Relaxed structures from a DFT study of a Si vacancy near the interface of pseudomorphic Ge on Si(001)

They can include metastable forms and reference structures, such as a clean host or a free molecule. Learned potentials proposed many of the starting structures, and made any amorphous part.

A periodic cell (Ge120Si119, charge -1, net moment 1 μB), relaxed in r2SCAN:
239
Lattice="12.174 0 0 0 12.174 0 0 0 33.8162" pbc="T T T"
Ge 7.916 0.627 0.694
Ge 11.565 1.842 0.698
Ge 3.045 3.059 0.698
Ge 6.696 4.277 0.696
Ge 10.346 5.494 0.698
Ge 1.825 6.711 0.7
Ge 5.479 7.928 0.698
Ge 9.13 9.146 0.698
Ge 0.608 10.363 0.7
Ge 4.263 11.581 0.699
Ge 12.169 0.014 2.167
Ge 3.648 1.23 2.167
Ge 7.3 2.448 2.164
Ge 10.95 3.665 2.167
Ge 2.43 4.882 2.167
Ge 6.083 6.1 2.166
Ge 9.734 7.318 2.166
Ge 1.212 8.535 2.169
Ge 4.866 9.752 2.167
Ge 8.518 10.972 2.164
Ge 1.821 0.617 3.628
Ge 5.475 1.835 3.627
Ge 9.124 3.051 3.629
Ge 0.603 4.269 3.628
Ge 4.256 5.487 3.628
Ge 7.908 6.704 3.629
Ge 11.559 7.922 3.629
Ge 3.039 9.139 3.628
Ge 6.692 10.358 3.628
Ge 10.343 11.574 3.629
Ge 6.078 0.006 5.093
Ge 9.727 1.221 5.095
Ge 1.207 2.441 5.093
Ge 4.862 3.658 5.092
Ge 8.513 4.875 5.093
Ge 12.163 6.093 5.093
Ge 3.644 7.311 5.093
Ge 7.296 8.528 5.093
Ge 10.946 9.745 5.094
Ge 2.424 10.962 5.093
Ge 7.902 0.607 6.561
Ge 11.554 1.828 6.557
Ge 3.035 3.045 6.554
Ge 6.687 4.262 6.557
Ge 10.337 5.48 6.558
Ge 1.816 6.699 6.555
Ge 5.47 7.914 6.558
Ge 9.12 9.132 6.56
Ge 0.598 10.35 6.558
Ge 4.251 11.566 6.556
Ge 12.156 -0.001 8.022
Ge 3.638 1.216 8.018
Ge 7.291 2.434 8.023
Ge 10.942 3.652 8.023
Ge 2.422 4.87 8.017
Ge 6.075 6.085 8.024
Ge 9.725 7.303 8.026
Ge 1.202 8.521 8.023
Ge 4.854 9.736 8.023
Ge 8.503 10.95 8.029
Ge 1.811 0.604 9.481
Ge 5.464 1.819 9.482
Ge 9.116 3.04 9.489
Ge 0.597 4.256 9.481
Ge 4.246 5.473 9.483
Ge 7.9 6.689 9.492
Ge 11.551 7.91 9.489
Ge 3.028 9.124 9.486
Ge 6.676 10.333 9.495
Ge 10.33 11.563 9.488
Ge 1.2 2.428 10.945
Ge 4.849 3.643 10.945
Ge 12.162 6.078 10.948
Ge 2.414 10.95 10.946
Ge 9.718 1.212 10.956
Ge 8.508 4.862 10.96
Ge 3.633 7.294 10.951
Ge 7.275 8.501 10.967
Ge 10.934 9.735 10.952
Ge 6.066 12.165 10.95
Ge 7.887 0.601 12.419
Ge 11.55 1.816 12.411
Ge 3.024 3.028 12.41
Ge 6.67 4.248 12.412
Ge 10.343 5.465 12.416
Ge 1.811 6.681 12.418
Ge 5.447 7.881 12.437
Ge 9.105 9.124 12.416
Ge 0.589 10.341 12.411
Ge 4.239 11.554 12.411
Ge 3.622 1.201 13.878
Ge 7.267 2.426 13.883
Ge 10.947 3.636 13.883
Ge 2.413 4.846 13.881
Ge 6.039 6.037 13.909
Ge 9.729 7.296 13.869
Ge 1.198 8.512 13.872
Ge 4.843 9.726 13.877
Ge 8.493 10.95 13.885
Ge 12.159 12.166 13.878
Ge 9.105 3.031 15.324
Ge 7.895 6.676 15.312
Ge 11.55 7.919 15.339
Ge 3.02 9.118 15.338
Ge 6.657 10.345 15.345
Ge 10.328 11.559 15.334
Ge 1.806 0.592 15.351
Ge 5.437 1.811 15.351
Ge 0.602 4.231 15.354
Ge 4.214 5.391 15.396
Ge 9.711 1.212 16.791
Ge 1.191 2.402 16.843
Ge 8.481 4.852 16.784
Ge 12.152 6.077 16.786
Ge 3.633 7.277 16.788
Ge 7.307 8.506 16.768
Ge 10.973 9.76 16.815
Ge 2.417 10.938 16.82
Ge 6.03 12.167 16.824
Ge 4.764 3.534 16.918
Si 7.882 0.601 18.183
Si 11.527 1.793 18.221
Si 6.656 4.222 18.197
Si 10.314 5.475 18.181
Si 1.81 6.671 18.193
Si 5.492 7.869 18.16
Si 9.125 9.138 18.177
Si 0.595 10.43 18.262
Si 4.213 11.548 18.267
Si 2.945 2.826 18.416
Si 7.247 2.403 19.549
Si 10.922 3.656 19.532
Si 6.077 6.063 19.536
Si 9.736 7.314 19.528
Si 1.228 8.537 19.526
Si 4.906 9.686 19.504
Si 8.531 10.968 19.528
Si 2.393 4.825 19.558
Si 0.127 0.127 19.676
Si 3.417 0.886 19.938
Si 10.377 11.618 20.848
Si 5.41 1.774 20.917
Si 9.091 3.042 20.891
Si 0.566 4.25 20.924
Si 4.239 5.472 20.886
Si 7.908 6.701 20.883
Si 11.568 7.942 20.879
Si 3.073 9.162 20.865
Si 6.706 10.356 20.882
Si 2.611 11.243 21.897
Si 1.215 2.297 22.051
Si 9.757 1.237 22.244
Si 4.845 3.642 22.247
Si 8.511 4.88 22.243
Si 12.162 6.115 22.235
Si 3.661 7.326 22.23
Si 7.33 8.541 22.236
Si 10.994 9.805 22.205
Si 6.147 0.01 22.27
Si 0.736 10.533 23.383
Si 11.611 1.883 23.538
Si 2.961 3.029 23.513
Si 4.277 11.598 23.545
Si 7.955 0.634 23.614
Si 6.68 4.274 23.592
Si 10.342 5.507 23.594
Si 1.827 6.733 23.579
Si 5.493 7.934 23.586
Si 9.171 9.17 23.579
Si 1.261 8.651 24.83
Si 0.033 0.048 24.884
Si 3.651 1.251 24.908
Si 10.967 3.676 24.931
Si 2.43 4.876 24.911
Si 6.092 6.108 24.949
Si 9.752 7.344 24.942
Si 4.873 9.772 24.923
Si 7.311 2.459 24.955
Si 8.549 10.977 24.956
Si 11.611 7.993 26.238
Si 1.837 0.639 26.281
Si 5.469 1.852 26.291
Si 9.144 3.074 26.3
Si 0.615 4.293 26.291
Si 4.252 5.495 26.287
Si 7.923 6.728 26.302
Si 3.048 9.169 26.279
Si 6.701 10.378 26.292
Si 10.393 11.593 26.278
Si 9.76 1.24 27.647
Si 0.022 6.147 27.621
Si 3.648 7.332 27.641
Si 10.977 9.772 27.65
Si 6.089 0.028 27.655
Si 1.226 2.463 27.651
Si 4.872 3.679 27.657
Si 8.532 4.9 27.661
Si 7.305 8.553 27.659
Si 2.442 10.99 27.651
Si 7.925 0.633 29.008
Si 11.577 1.854 29.017
Si 3.047 3.068 29.02
Si 6.701 4.288 29.018
Si 10.368 5.525 28.999
Si 1.832 6.726 29.015
Si 5.475 7.938 29.013
Si 9.142 9.16 29.009
Si 0.622 10.375 29.021
Si 4.265 11.589 29.02
Si 0.006 0.026 30.383
Si 3.656 1.241 30.384
Si 7.312 2.458 30.376
Si 10.967 3.689 30.369
Si 2.437 4.896 30.38
Si 6.086 6.112 30.38
Si 9.745 7.333 30.377
Si 1.223 8.547 30.384
Si 4.87 9.761 30.383
Si 8.528 10.981 30.377
Si 5.485 1.846 31.744
Si 9.139 3.072 31.736
Si 0.612 4.285 31.746
Si 4.262 5.5 31.747
Si 7.916 6.719 31.741
Si 11.568 7.936 31.747
Si 6.7 10.368 31.743
Si 10.352 11.588 31.745
Si 1.831 0.63 31.75
Si 3.047 9.151 31.751
Si 6.089 0.018 33.104
Si 9.742 1.242 33.1
Si 1.218 2.455 33.107
Si 4.871 3.671 33.104
Si 8.521 4.891 33.102
Si -0.001 6.107 33.107
Si 3.652 7.322 33.109
Si 7.305 8.541 33.105
Si 10.957 9.76 33.107
Si 2.435 10.976 33.11

A periodic cell (Ge120Si119, charge -2), relaxed in r2SCAN:
239
Lattice="12.174 0 0 0 12.174 0 0 0 33.8162" pbc="T T T"
Ge 7.91 0.629 0.695
Ge 11.56 1.846 0.694
Ge 3.035 3.063 0.696
Ge 6.688 4.279 0.695
Ge 10.339 5.497 0.694
Ge 1.815 6.715 0.695
Ge 5.471 7.93 0.698
Ge 9.125 9.149 0.698
Ge 0.603 10.365 0.698
Ge 4.256 11.583 0.699
Ge 12.168 0.017 2.164
Ge 3.646 1.234 2.165
Ge 7.298 2.45 2.165
Ge 10.949 3.668 2.164
Ge 2.426 4.886 2.165
Ge 6.081 6.101 2.166
Ge 9.734 7.319 2.166
Ge 1.212 8.537 2.167
Ge 4.864 9.754 2.167
Ge 8.518 10.973 2.165
Ge 1.824 0.614 3.627
Ge 5.475 1.831 3.627
Ge 9.127 3.049 3.627
Ge 0.604 4.267 3.627
Ge 4.257 5.484 3.626
Ge 7.91 6.701 3.628
Ge 11.563 7.918 3.629
Ge 3.042 9.135 3.629
Ge 6.695 10.354 3.627
Ge 10.346 11.572 3.628
Ge 6.084 0.002 5.093
Ge 9.736 1.22 5.094
Ge 1.215 2.438 5.091
Ge 4.868 3.655 5.092
Ge 8.52 4.872 5.093
Ge 0 6.09 5.095
Ge 3.652 7.307 5.094
Ge 7.304 8.524 5.094
Ge 10.955 9.742 5.094
Ge 2.433 10.959 5.094
Ge 7.913 0.6 6.558
Ge 11.566 1.82 6.556
Ge 3.045 3.036 6.556
Ge 6.697 4.254 6.557
Ge 10.349 5.472 6.557
Ge 1.831 6.687 6.558
Ge 5.481 7.905 6.559
Ge 9.133 9.123 6.558
Ge 0.611 10.34 6.559
Ge 4.262 11.557 6.558
Ge 3.653 1.208 8.021
Ge 7.306 2.424 8.022
Ge 10.96 3.643 8.021
Ge 2.442 4.859 8.024
Ge 6.092 6.077 8.025
Ge 9.743 7.295 8.025
Ge 1.222 8.51 8.024
Ge 4.871 9.728 8.026
Ge 8.521 10.944 8.025
Ge 0.001 12.165 8.021
Ge 1.831 0.588 9.485
Ge 5.482 1.807 9.486
Ge 9.136 3.025 9.484
Ge 0.616 4.242 9.484
Ge 4.272 5.455 9.493
Ge 7.921 6.677 9.49
Ge 11.575 7.891 9.488
Ge 3.05 9.106 9.492
Ge 6.698 10.324 9.493
Ge 10.352 11.547 9.485
Ge 1.224 2.414 10.949
Ge 10.965 9.718 10.947
Ge 9.745 1.197 10.95
Ge 4.884 3.626 10.962
Ge 8.533 4.846 10.953
Ge 0.011 6.061 10.955
Ge 3.659 7.275 10.96
Ge 7.305 8.494 10.962
Ge 2.44 10.934 10.952
Ge 6.09 12.153 10.952
Ge 7.919 0.585 12.412
Ge 11.576 1.794 12.413
Ge 3.052 3.011 12.416
Ge 6.719 4.226 12.427
Ge 10.364 5.438 12.418
Ge 1.836 6.657 12.427
Ge 5.483 7.867 12.433
Ge 9.143 9.104 12.409
Ge 0.617 10.318 12.416
Ge 4.268 11.533 12.417
Ge 3.659 1.185 13.882
Ge 7.338 2.402 13.9
Ge 10.976 3.61 13.891
Ge 2.442 4.823 13.896
Ge 6.087 6.03 13.904
Ge 9.75 7.27 13.865
Ge 1.227 8.489 13.88
Ge 4.874 9.702 13.882
Ge 8.534 10.932 13.868
Ge 0.016 12.145 13.881
Ge 5.49 1.801 15.333
Ge 7.933 6.654 15.331
Ge 11.572 7.87 15.333
Ge 3.048 9.095 15.348
Ge 6.711 10.317 15.325
Ge 10.358 11.536 15.333
Ge 1.842 0.564 15.352
Ge 9.178 2.982 15.378
Ge 0.628 4.189 15.369
Ge 4.261 5.399 15.378
Ge 8.541 4.83 16.804
Ge 0.011 6.039 16.794
Ge 3.653 7.253 16.804
Ge 7.313 8.484 16.785
Ge 10.967 9.706 16.785
Ge 2.448 10.917 16.827
Ge 6.102 12.148 16.78
Ge 9.825 1.159 16.869
Ge 1.244 2.364 16.861
Ge 4.842 3.556 16.871
Si 7.926 0.586 18.186
Si 6.703 4.233 18.196
Si 10.376 5.417 18.214
Si 1.832 6.621 18.211
Si 5.485 7.888 18.187
Si 9.137 9.101 18.187
Si 0.597 10.305 18.21
Si 4.293 11.559 18.206
Si 11.676 1.675 18.34
Si 3.049 2.865 18.342
Si 7.322 2.419 19.543
Si 6.085 6.069 19.539
Si 9.759 7.271 19.542
Si 1.248 8.478 19.53
Si 4.849 9.711 19.525
Si 8.514 10.934 19.539
Si 11.013 3.58 19.571
Si 2.443 4.787 19.568
Si 3.574 0.988 19.776
Si 0.204 12.024 19.774
Si 5.478 1.838 20.878
Si 9.15 3.022 20.901
Si 4.232 5.548 20.903
Si 7.911 6.698 20.891
Si 11.589 7.878 20.895
Si 2.941 9.417 20.875
Si 6.666 10.369 20.884
Si 10.355 11.526 20.874
Si 0.672 4.09 20.962
Si 2.134 11.855 21.584
Si 4.844 3.685 22.24
Si 8.524 4.868 22.243
Si 0.028 6.016 22.234
Si 3.589 7.472 22.175
Si 7.286 8.543 22.235
Si 6.079 0.038 22.26
Si 9.768 1.196 22.252
Si 1.321 2.144 22.261
Si 10.957 9.727 22.257
Si 0.682 10.572 23.371
Si 4.062 11.711 23.372
Si 7.918 0.632 23.594
Si 11.585 1.856 23.61
Si 3.012 3.084 23.605
Si 6.676 4.293 23.59
Si 10.348 5.498 23.595
Si 1.818 6.775 23.567
Si 5.423 7.983 23.564
Si 9.112 9.149 23.592
Si 1.21 8.691 24.809
Si 4.766 9.881 24.811
Si 12.144 0.013 24.939
Si 3.66 1.261 24.934
Si 2.427 4.941 24.928
Si 6.058 6.146 24.924
Si 9.73 7.334 24.944
Si 7.296 2.465 24.95
Si 10.946 3.679 24.952
Si 8.506 10.982 24.953
Si 11.586 8.005 26.234
Si 3.017 9.2 26.239
Si 6.617 10.405 26.235
Si 1.812 0.65 26.277
Si 5.467 1.863 26.309
Si 9.118 3.082 26.31
Si 0.605 4.314 26.293
Si 4.247 5.527 26.299
Si 7.89 6.737 26.291
Si 10.331 11.596 26.313
Si 1.21 2.475 27.648
Si 12.171 6.164 27.62
Si 3.632 7.373 27.626
Si 7.258 8.581 27.621
Si 2.419 11.001 27.644
Si 6.074 0.034 27.658
Si 9.723 1.251 27.668
Si 4.86 3.696 27.66
Si 8.501 4.914 27.66
Si 10.942 9.772 27.658
Si 7.898 0.639 29.025
Si 11.558 1.866 29.015
Si 3.032 3.081 29.017
Si 6.682 4.3 29.028
Si 10.343 5.536 28.995
Si 1.817 6.746 29.002
Si 5.455 7.958 29.005
Si 9.098 9.168 28.997
Si 0.598 10.385 29.015
Si 4.244 11.599 29.016
Si 12.165 0.036 30.38
Si 3.641 1.251 30.381
Si 7.29 2.467 30.384
Si 10.948 3.7 30.366
Si 2.422 4.913 30.37
Si 6.068 6.131 30.377
Si 9.715 7.344 30.37
Si 1.206 8.559 30.379
Si 4.856 9.775 30.382
Si 8.511 10.986 30.382
Si 1.817 0.637 31.746
Si 5.467 1.854 31.749
Si 9.125 3.077 31.737
Si 0.599 4.296 31.738
Si 4.247 5.511 31.743
Si 7.899 6.726 31.743
Si 11.549 7.945 31.737
Si 3.033 9.159 31.747
Si 6.686 10.374 31.747
Si 10.34 11.592 31.744
Si 6.079 0.025 33.107
Si 9.733 1.247 33.099
Si 1.208 2.465 33.1
Si 4.857 3.68 33.104
Si 8.51 4.896 33.101
Si 12.16 6.117 33.1
Si 3.641 7.331 33.107
Si 7.295 8.547 33.107
Si 10.949 9.765 33.105
Si 2.427 10.983 33.107

A periodic cell (Ge120Si119, charge -4), relaxed in r2SCAN:
239
Lattice="12.174 0 0 0 12.174 0 0 0 33.8162" pbc="T T T"
Ge 7.939 0.622 0.691
Ge 11.587 1.833 0.697
Ge 3.067 3.05 0.693
Ge 6.717 4.271 0.693
Ge 10.369 5.486 0.7
Ge 1.847 6.703 0.7
Ge 5.502 7.924 0.696
Ge 9.153 9.14 0.699
Ge 0.63 10.356 0.699
Ge 4.287 11.575 0.693
Ge 0.009 0.004 2.17
Ge 3.664 1.221 2.166
Ge 7.316 2.441 2.165
Ge 10.967 3.655 2.169
Ge 2.446 4.871 2.167
Ge 6.097 6.092 2.165
Ge 9.749 7.309 2.17
Ge 1.227 8.525 2.17
Ge 4.882 9.745 2.166
Ge 8.534 10.965 2.166
Ge 1.835 0.614 3.629
Ge 5.487 1.833 3.627
Ge 9.138 3.048 3.63
Ge 0.617 4.265 3.631
Ge 4.269 5.484 3.628
Ge 7.92 6.7 3.63
Ge 11.573 7.918 3.632
Ge 3.053 9.136 3.629
Ge 6.705 10.355 3.628
Ge 10.355 11.57 3.632
Ge 6.085 0.002 5.093
Ge 9.736 1.218 5.095
Ge 1.216 2.435 5.095
Ge 4.868 3.653 5.093
Ge 8.519 4.87 5.094
Ge 12.17 6.086 5.094
Ge 3.65 7.305 5.093
Ge 7.302 8.524 5.093
Ge 10.954 9.739 5.096
Ge 2.432 10.957 5.093
Ge 7.908 0.608 6.561
Ge 11.56 1.827 6.56
Ge 3.04 3.046 6.56
Ge 6.691 4.262 6.56
Ge 10.342 5.478 6.561
Ge 1.82 6.697 6.559
Ge 5.474 7.914 6.559
Ge 9.125 9.13 6.56
Ge 0.604 10.349 6.56
Ge 4.257 11.567 6.558
Ge 3.637 1.215 8.024
Ge 7.29 2.432 8.026
Ge 10.941 3.648 8.028
Ge 2.418 4.868 8.025
Ge 6.072 6.084 8.025
Ge 9.722 7.3 8.028
Ge 1.201 8.518 8.027
Ge 4.854 9.736 8.023
Ge 8.505 10.95 8.027
Ge 12.157 12.17 8.027
Ge 1.809 0.607 9.487
Ge 5.461 1.822 9.488
Ge 9.113 3.039 9.491
Ge 0.59 4.261 9.491
Ge 4.242 5.477 9.488
Ge 7.894 6.691 9.493
Ge 11.545 7.911 9.492
Ge 3.026 9.128 9.488
Ge 6.676 10.34 9.491
Ge 10.328 11.56 9.491
Ge 9.709 1.207 10.957
Ge 1.191 2.429 10.952
Ge 4.841 3.646 10.952
Ge 8.495 4.86 10.959
Ge 12.143 6.082 10.96
Ge 3.624 7.299 10.956
Ge 7.271 8.509 10.961
Ge 10.924 9.731 10.959
Ge 2.407 10.951 10.953
Ge 6.059 12.165 10.953
Ge 7.88 0.596 12.423
Ge 11.537 1.817 12.415
Ge 3.015 3.036 12.418
Ge 6.664 4.25 12.421
Ge 10.314 5.475 12.428
Ge 1.797 6.692 12.42
Ge 5.444 7.898 12.431
Ge 9.094 9.123 12.426
Ge 0.579 10.342 12.418
Ge 4.232 11.558 12.418
Ge 3.614 1.205 13.882
Ge 7.256 2.417 13.886
Ge 10.922 3.638 13.88
Ge 2.402 4.861 13.88
Ge 6.044 6.062 13.896
Ge 9.688 7.296 13.897
Ge 1.178 8.514 13.885
Ge 4.829 9.729 13.885
Ge 8.476 10.944 13.895
Ge 12.138 12.164 13.883
Ge 1.791 0.591 15.346
Ge 9.088 3.03 15.332
Ge 0.577 4.246 15.337
Ge 11.521 7.908 15.346
Ge 3.004 9.122 15.346
Ge 10.31 11.555 15.344
Ge 5.43 1.805 15.356
Ge 4.22 5.444 15.363
Ge 7.853 6.695 15.365
Ge 6.643 10.34 15.36
Ge 9.69 1.208 16.804
Ge 1.18 2.421 16.808
Ge 4.8 3.603 16.849
Ge 8.473 4.848 16.803
Ge 12.136 6.071 16.798
Ge 3.618 7.29 16.805
Ge 7.222 8.518 16.846
Ge 10.913 9.732 16.819
Ge 2.385 10.939 16.825
Ge 6.01 12.154 16.842
Si 7.86 0.596 18.208
Si 11.524 1.814 18.199
Si 6.649 4.237 18.215
Si 10.305 5.465 18.198
Si 1.793 6.68 18.194
Si 9.072 9.128 18.216
Si 0.563 10.332 18.235
Si 2.979 2.96 18.28
Si 5.382 7.934 18.275
Si 4.185 11.537 18.273
Si 12.127 0.008 19.57
Si 7.239 2.404 19.577
Si 10.92 3.643 19.553
Si 2.404 4.853 19.55
Si 6.052 6.076 19.556
Si 9.709 7.295 19.552
Si 1.208 8.491 19.567
Si 8.444 10.949 19.574
Si 3.5 1.108 19.699
Si 4.694 9.725 19.695
Si 5.404 1.766 20.942
Si 9.092 3.021 20.913
Si 0.581 4.266 20.911
Si 4.24 5.458 20.911
Si 7.888 6.695 20.907
Si 11.534 7.934 20.894
Si 6.61 10.34 20.935
Si 10.302 11.536 20.898
Si 1.673 0.401 21.14
Si 2.819 9.211 21.136
Si 1.174 2.422 22.244
Si 3.659 7.306 22.239
Si 11.238 9.844 22.244
Si 9.702 1.191 22.266
Si 4.846 3.63 22.269
Si 8.518 4.87 22.259
Si 0.016 6.116 22.252
Si 7.368 8.548 22.268
Si 5.911 12.107 22.335
Si 1.503 10.648 22.953
Si 9.296 9.194 23.536
Si 7.841 0.579 23.602
Si 11.55 1.823 23.629
Si 3.019 3.012 23.618
Si 6.691 4.257 23.611
Si 10.363 5.496 23.602
Si 1.863 6.705 23.624
Si 5.507 7.937 23.605
Si 3.968 11.457 23.63
Si 1.363 8.72 24.737
Si 0.212 12.094 24.741
Si 9.805 7.36 24.928
Si 8.599 10.962 24.935
Si 3.677 1.194 24.976
Si 7.321 2.432 24.963
Si 10.971 3.668 24.959
Si 2.455 4.862 24.959
Si 6.117 6.106 24.956
Si 4.909 9.767 24.973
Si 11.705 8.016 26.175
Si 10.511 11.575 26.18
Si 1.832 0.635 26.303
Si 5.502 1.833 26.318
Si 9.159 3.051 26.312
Si 0.633 4.274 26.319
Si 4.29 5.485 26.315
Si 7.97 6.724 26.292
Si 3.085 9.12 26.301
Si 6.767 10.352 26.296
Si 9.825 1.195 27.605
Si 0.054 6.163 27.599
Si 11.022 9.763 27.605
Si 2.472 10.968 27.644
Si 6.138 0 27.66
Si 1.244 2.447 27.68
Si 4.905 3.662 27.676
Si 8.561 4.891 27.659
Si 3.685 7.312 27.676
Si 7.349 8.532 27.668
Si 7.984 0.611 28.99
Si 11.595 1.838 29.025
Si 3.075 3.056 29.033
Si 6.736 4.279 29.026
Si 10.406 5.522 28.986
Si 1.857 6.707 29.022
Si 5.519 7.921 29.026
Si 9.196 9.147 28.992
Si 0.65 10.362 29.008
Si 4.298 11.57 29.013
Si 0.033 0.006 30.381
Si 3.689 1.221 30.383
Si 7.354 2.437 30.364
Si 10.991 3.681 30.366
Si 2.46 4.881 30.39
Si 6.122 6.099 30.393
Si 9.78 7.324 30.372
Si 1.246 8.536 30.382
Si 4.901 9.748 30.384
Si 8.567 10.962 30.368
Si 1.858 0.616 31.747
Si 5.521 1.834 31.736
Si 9.166 3.065 31.736
Si 7.952 6.713 31.745
Si 3.072 9.14 31.749
Si 6.735 10.359 31.738
Si 10.381 11.575 31.747
Si 0.635 4.269 31.751
Si 4.289 5.491 31.75
Si 11.597 7.924 31.75
Si 6.118 0.007 33.099
Si 9.767 1.231 33.095
Si 1.241 2.438 33.104
Si 4.896 3.656 33.098
Si 8.548 4.881 33.102
Si 0.022 6.094 33.107
Si 3.675 7.313 33.109
Si 7.332 8.533 33.102
Si 10.98 9.747 33.107
Si 2.459 10.963 33.107
